We ran DFT (r2SCAN) on FeCo3Ag (Cmcm, No. 63) and found that its magnetic moment is 1.62 μB/atom.

We ran DFT (PBEsol) on FeZnPb2O6 (R3, No. 146) and found that its magnetic moment is 0.41 μB/atom.

We ran DFT (PBEsol) on CeLuK2F8 (P4/mmm, No. 123) and found that its magnetic moment is 0.08 μB/atom.

We ran hybrid DFT (HSE06) on Cr3AlN2 (P63/mmc) and found that its magnetic moment is 1.40 μB/atom.

When ZrFe4Al8 (I4/mmm, No. 139) (at 5 gigapascals) is calculated with WC, the magnetic moment is 0.35 μB/atom.

When RbNaMoF6 (P312, No. 149) is calculated with DFT (LDA), the magnetic moment is 0.22 μB/atom.

When TaMn2B4 (Immm, No. 71) is calculated with DFT (PBEsol), the magnetic moment is 0.53 μB/atom.

When C4H16Cl4FeN2 (P2_1/c, No. 14) (at 2 gigapascals) is calculated with HISS, the magnetic moment is 0.15 μB/atom.

We ran DFT (PBEsol) on NpRh2Ge2 (I4/mmm, No. 139) and found that its magnetic moment is 0.83 μB/atom.

We ran TM on RuCo4Ni5 (P3m1, No. 156) and found that its magnetic moment is 0.94 μB/atom.

When FeIr4Si2 (R-3m, No. 166) is calculated with TPSS, the magnetic moment is 0.57 μB/atom.

We ran TASK on Ca2MnS3 (C2/m, No. 12) and found that its magnetic moment is 0.00 μB/atom.

When Ru6Cu2IrCo6 (Cm) (+0.8% uniaxial strain along [001]) is calculated with DFT (r2SCAN) (remark: not the ground state), the magnetic moment is 1.14 μB/atom.

We ran DFT (r2SCAN) on Zn6MnO8 (Fm-3m) and found that its magnetic moment is 0.20 μB/atom.

When DyPtSb (I-4m2, No. 119) (+1% strain applied along the [001] axis) is calculated with DFT (PBEsol), the magnetic moment is 0.00 μB/atom.

We ran DFT (PBEsol) on tetragonal rutile vanadium dioxide and found that its magnetic moment is 0.33 μB/atom.

We ran hybrid DFT (HSE06) on Cd2Mn2SSe3 (P1) (+2.4% uniaxial strain along [001], other dimensions held) and found that its magnetic moment is 0.00 μB/atom.

When Ru2Co5 (R-3m, No. 166) is calculated with DFT (PBEsol), the magnetic moment is 1.09 μB/atom.

We ran MS0 on MgScTi4Co6 (I4/mmm) and found that its magnetic moment is 0.28 μB/atom.

We ran DFT (r2SCAN) on BaFeTeO6 (P312, No. 149) and found that its magnetic moment is 0.22 μB/atom.

When TaW6Co (P4/mmm) (on the lattice of TaW6Mo) is calculated with HSE12s, the magnetic moment is 0.29 μB/atom.

We ran mBEEF on RuInO4 (P2_1/c, No. 14) and found that its magnetic moment is 0.47 μB/atom.

When Zr2V6SiGe3 (C2) is calculated with DFT (r2SCAN), the magnetic moment is 0.16 μB/atom.

When LuCu2O4 (I4_1/a, No. 88) (ε = +2% along [001], all other strain components zero) is calculated with DFT (r2SCAN), the magnetic moment is 0.14 μB/atom.

When MgMnCoPt (P-43m, No. 215) is calculated with BEEF-vdW, the magnetic moment is 1.07 μB/atom.

When Ca2RhO4 (I4/mmm) is calculated with HLE17, the magnetic moment is 0.15 μB/atom.

We ran DFT (r2SCAN) on MoMnBr5 (C2/c, No. 15) and found that its magnetic moment is 0.29 μB/atom.

When Ag2Cr3TaS8 (R-3m, No. 166) (↑↑ spin arrangement) is calculated with WC, the magnetic moment is 0.64 μB/atom.

When Mn2Fe3Co2 (Cm, No. 8) ([010], [001] shear strain component = +1.8%) is calculated with HSE12, the magnetic moment is 2.77 μB/atom.

We ran DFT (PBEsol) on Mn2CoAl3 (P4/mmm) (+3% biaxial strain in the (001) plane) and found that its magnetic moment is 0.60 μB/atom.

We ran DFT (r2SCAN) on Fe9Al8In4 (P1) and found that its magnetic moment is 0.91 μB/atom.

When U3Si2C2 (I4/mmm, No. 139) is calculated with PBEsol+SOC, the magnetic moment is 0.43 μB/atom.